Rb2AcPuO6 (Fm-3m) / r2SCAN+U / O NQCC (absolute value): 3.00 MHz / highest pure quadrupole resonance frequency of oxygen: 0.900 MHz
monoclinic SrMn5Cl12 (#12) / r2SCAN+U+rVV10 / valence band edge splitting ΔEv between spin channels: 0.15 eV / E_CBM(opposite spin) − E_CBM: 0.21 eV
triclinic C8H11N4NaO8 (#2) / r2SCAN+rVV10 / calculated smallest direct band-gap energy Eg,dir: 3.11 eV
CoAuS2 (R-3m) / r2SCAN / volume per atom: 16.9 A^3/atom
rhombohedral Ag3Zn2Ga6 (#166) / r2SCAN / C11: 87.8 GPa / C12: 67.5 GPa / C13: 58.8 GPa / C33: 169 GPa / C44: 25.2 GPa / C14: 11.1 GPa
CeNi(PO4)2 (P-3m1) / r2SCAN+U / average atomic basin volume of cerium from Bader analysis: 15.7 Å3 / average atomic basin volume of nickel from Bader analysis: 9.0 Å3 / average atomic basin volume of phosphorus from Bader analysis: 2.7 Å3 / average atomic basin volume of oxygen from Bader analysis: 14.3 Å3
Ti6AuZn (Pm-3) / r2SCAN / calculated energy gap including spin-orbit interaction: 0.00 eV
monoclinic WO(P2O7) (#14) / r2SCAN / avg. Bader charge (W): 3.16 e / avg. Bader charge (P): 3.88 e / avg. Bader charge (O): -1.37 e